Simulation summary

Calculations on InW3 (space group Fm-3m) with DFT (PBEsol) yield a mass density of 16.63 g cm⁻³, a ⟨dNN⟩ of 2.785 Å, an a-axis length of 6.432 Å and a mean distance d_avg of the 8 nearest atoms from the W site of 2.785 Å.
With DFT (PBE), we obtain for SnGe2O6 (space group C222) a mass density of 3.537 g cm⁻³, an a-axis length of 5.532 Å, a b-axis length of 9.891 Å and a unit cell dimension c of 6.178 Å.
With DFT (PBE), we obtain for rutile-type tantalum dioxide a mass density of 9.825 g cm⁻³, a ⟨dNN⟩ of 2.024 Å, an a-axis length of 5.000 Å, a unit cell dimension c of 2.879 Å and a mean distance d_avg of the 6 nearest atoms from the Ta site of 2.066 Å. Measurements on it find a density of 10 g/cm³ (tetragonal, 298 K) and a = 4.709, c = 3.065 Å (tetragonal).
With DFT (r2SCAN), we obtain for CuCaP (space group P-62m) a mass density of 4.269 g cm⁻³, a ⟨dNN⟩ of 2.661 Å, an a-axis length of 6.658 Å, a unit cell dimension c of 4.092 Å and a mean distance d_avg of the 12 nearest atoms from the Cu site of 2.892 Å.
Calculations on Ga4PN3 (space group P-43m) with DFT (PBE) yield a mass density of 5.289 g cm⁻³, a ⟨dNN⟩ of 2.056 Å, an a-axis length of 4.798 Å and a mean distance d_avg of the 4 nearest atoms from the N site of 2.030 Å.
Calculations on KAlNb2O6 (space group P4/mmm) with DFT (PBE) yield a mass density of 4.437 g cm⁻³, a ⟨dNN⟩ of 2.177 Å, an a-axis length of 4.020 Å, a unit cell dimension c of 8.056 Å and a mean distance d_avg of the 12 nearest atoms from the Al site of 2.837 Å.
Calculations on PdPt3GeSi3 (space group Pm) with DFT (PBE) yield a mass density of 11.26 g cm⁻³, a ⟨dNN⟩ of 2.452 Å, an a-axis length of 5.696 Å, a b-axis length of 3.614 Å, a unit cell dimension c of 6.082 Å and an angle between the a and c axes of the conventional cell of 90.13 deg.
With DFT (PBEsol), we obtain for ordered PtPdGe0.5Sn0.5 (space group Pmmm) a mass density of 12.49 g cm⁻³, a ⟨dNN⟩ of 2.533 Å, an a-axis length of 3.941 Å, a b-axis length of 3.980 Å, a unit cell dimension c of 6.733 Å and a mean distance d_avg of the 8 nearest atoms from the Sn site of 2.704 Å.
Calculations on ordered Mo0.5W0.5N (space group P-6m2) (P-6m2 order with 6% unlike pairs) with DFT (PBE) yield a mass density of 12.61 g cm⁻³, a ⟨dNN⟩ of 2.176 Å, an a-axis length of 2.856 Å and a unit cell dimension c of 22.96 Å.
With DFT-LDA, we obtain for ordered In0.75Ga0.25Bi (space group P-43m) a mass density of 7.365 g cm⁻³, a ⟨dNN⟩ of 2.791 Å, an a-axis length of 6.556 Å and a mean distance d_avg of the 4 nearest atoms from the Bi site of 2.840 Å.
With DFT (PBEsol), we obtain for PbSi3 (space group R3m) a mass density of 4.983 g cm⁻³, a ⟨dNN⟩ of 2.426 Å, an a-axis length of 4.076 Å, a unit cell dimension c of 20.25 Å and a mean distance d_avg of the 4 nearest atoms from the Pb site of 2.604 Å.
With DFT (PBEsol), we obtain for ordered AgMg0.5Zn0.5H3 (space group Fm-3m) a mass density of 5.273 g cm⁻³, a ⟨dNN⟩ of 1.952 Å, an a-axis length of 7.321 Å and a mean distance d_avg of the 12 nearest atoms from the Ag site of 2.589 Å.